Within r²SCAN+rVV10, an orthorhombic (Pca2_1) Hf$_{0.5}$Zr$_{0.5}$O$_2$(001) ferroelectric capacitor with W(110) electrodes at zero bias (8 cation planes thick, ordered alloy, bcc W strained to fit the film, abrupt single-domain model, polarization counted from cubic fluorite, polarized from bottom to top, with one O moved from the film's outermost layer into the electrode at the bottom interface, one per 79 Å², neutral cell, planes counted from the interface that the polarization points away from) (remark: not checked against measurements; the moved atom left the layer that it was put in) is found to have a mean cation Bader charge in cation plane 1 of 2.42 e, a mean cation Bader charge in cation plane 2 of 2.67 e, a mean cation Bader charge in cation plane 3 of 2.67 e, a mean cation Bader charge in cation plane 4 of 2.67 e, a mean cation Bader charge in cation plane 5 of 2.67 e and a mean cation Bader charge in cation plane 6 of 2.67 e.
Within r²SCAN + Boltzmann transport with a constant mean free path, CoZr$_6$As$_2$ (space group P$\bar{6}$2m, no. 189) (r²SCAN geometry) (remark: not checked against measurements) is found to have a transverse orbital magnetoresistance Δρ/ρ (averaged over three axes, with field times mean free path at 100 T nm) of 1.3 %, a transverse orbital magnetoresistance Δρ/ρ (averaged over three axes, with field times mean free path at 1000 T nm) of 41 %, a longitudinal orbital magnetoresistance Δρ/ρ (averaged over three axes, with field times mean free path at 100 T nm) of 0.81 % and a longitudinal orbital magnetoresistance Δρ/ρ (averaged over three axes, with field times mean free path at 1000 T nm) of 21 %.
Within scalar-relativistic Hartree-Fock, an isolated pair of neutral Sc and Nb atoms (lowest electronic state found, head-on collision, by centre-of-mass energy) (remark: not checked against measurements) is found to have a distance of closest approach (at 3000 eV) of 0.3927 Å.
Within r²SCAN with half a core hole, an O atom (neighbours Zn at 1.95 Å (which has 5 O), In at 2.07 Å (5 O), In at 2.08 Å (6 O)) in InGaZnO$_4$ (amorphous) (pristine, quenched model 7, 1 eV broadening, energies calibrated against the measured ZnO peak) (remark: such values missed their lab check; a learned potential made the glass) is found to have a peak energy of the O K-edge absorption (5th of 5 peaks) of 546.8 eV.
the reaction CF2C(O)CHC(CF3)O* → CF2C(O)CHC(CF2)O* + F* on Cu(111) was studied in optB88-vdW//rev-vdW-DF2 (remark: the same calculation in rev-vdW-DF2 missed its lab check), where its activation barrier from the adsorbed reactant equals 0.81 eV.
an isolated pair of neutral Xe and Os atoms (lowest electronic state found) was studied in scalar-relativistic r²SCAN, where its energy of the next electron configuration found above the lowest (1.5 Å apart) equals 0.81 eV, its energy of the next electron configuration found above the lowest (1.6 Å apart) equals 0.33 eV, its energy of the next electron configuration found above the lowest (1.8 Å apart) equals 0.02 eV, its energy of the next electron configuration found above the lowest (2 Å apart) equals 0.01 eV, its energy of the next electron configuration found above the lowest (2.2 Å apart) equals 0.08 eV and its energy of the next electron configuration found above the lowest (2.4 Å apart) equals 0.12 eV.
Within LDA, w-AlN:Ga with Ga at 8.33% of cation sites (zero stress, one Al$_{44}$Ga$_4$N$_{48}$ SQS supercell, coherent switching path through the planar layered-hexagonal structure) (remark: not checked against measurements) is found to have a switching barrier of 225.1 meV per formula unit and an energy of the reversed state relative to the start, with the dopants left in place of 0.0 meV per formula unit.
the reaction AlH2F* → AlHF* + H* on Ru(0001) was studied in RPBE//rev-vdW-DF2 (remark: this method puts whole depositions too far uphill), where its reaction energy (each species adsorbed separately) equals -0.03 eV.
Within HSE06 on r²SCAN geometries, shear displacement of 1/6[11$\bar{2}$] across the (111) slip plane in AlP (space group F$\bar{4}$3m, no. 216) (glide-set plane) (remark: not checked against measurements) is found to have a unstable stacking fault energy (relaxed only along the normal) of 1481 mJ/m² and a fault energy after the whole slip (relaxed only along the normal) of 18.0 mJ/m².
Within ωB97M-V/C-PCM//B3LYP-D4, the rupture of the Si–N linkage of Si(OH)F$_2$–NHSiH$_3$ (a molecular model of silicon nitride) by HF and H$_3$O⁺ acting together in water (explicit solvation by 3 extra waters, 1 molar etchant in preassociated form, associative channel) (remark: this method missed its lab check; the change with temperature is unreliable; ωB97M-V's Si-N barriers are far below those from measured etch rates) is found to have a log10 of the Eyring rate per bond in s⁻¹ (80 °C, 1 mol/L of preassociated etchant) of 3.4.
Within r²SCAN+rVV10 with PBEsol's Born charges and ε∞, a periodic (110) heterostructure of rutile-structured TiO$_2$ and GeO$_2$ (1 and 3 cation planes in turn, stress-free, space group Pmmm, the ideal rutile cell's axes a ≤ b, single domain at 0 K and fixed strain) (remark: this method missed its lab check; functionals disagree on whether it's polar; undoped rutile TiO2 comes out much too soft) is found to have a permittivity between fields of ±1 MV/cm (normal to the layers) of 18.4, a polarization induced by 1 MV/cm (normal to the layers) of 1.54 μC/cm² and an energy density stored at 1 MV/cm (normal to the layers) of 0.76 J/cm³.
Within rev-vdW-DF2, the reaction CH* → C* + H* on Si-terminated tetragonal MoSi2(112) (remark: not checked against measurements; the surface itself rearranges) is found to have a reaction energy (each species adsorbed separately) of 0.95 eV.
Within r²SCAN with HSE06 band edges, Hf on Sn's site in Zn2SnO4 (space group P4122) is found to have an only stable charge of 0.00 e.
Within PBE0-D3(BJ), the gas-phase reaction Li(iPrCp) → Li + iPrCp is found to have a shortest Li-C distance to the leaving ligand in the reactant of 2.078 Å, a longest Li-C distance to the leaving ligand in the reactant of 2.098 Å, a total Wiberg-Mayer bond order to the leaving ligand of 0.25, a Bader charge on the leaving ligand in the reactant of -0.87 e and an electronic dissociation energy to unrelaxed fragments of 359 kJ/mol.
Tetrakis(dimethylamido)hafnium adsorbed on a full inhibitor layer of 1,2-ethanedithiol (bound by ethanedithiol → C2H4* + 2 S* + H2; 2.0 per nm²) on bare W(110) (1.48 nm² cell, gas at 10 Pa) was studied in transition-state theory on rev-vdW-DF2//r²SCAN+rVV10 (remark: not checked against measurements; the inhibitors move aside, over an unknown barrier; with estimated vibrations), where its log10 of the equilibrium fractional coverage by the intact molecule, ignoring reactions (250 °C) equals -10.6.
the wet-etch reaction in which aqueous HF$_2$⁻ breaks the Ge-Ge bond of germanium modeled as a GeF$_3$-GeH$_3$ cluster (3 additional explicit H₂O, etchant at 1 mol L⁻¹, associative reaction path) was studied in LC-ωPBE-D3(BJ)/SMD//B3LYP-D4 (remark: this method missed its lab check; no saddle was found, so a constrained structure stands in for it), where its Gibbs energy of the first transition state relative to the separated reactants (Ge-F forms, 25 °C) equals 36.4 kJ/mol.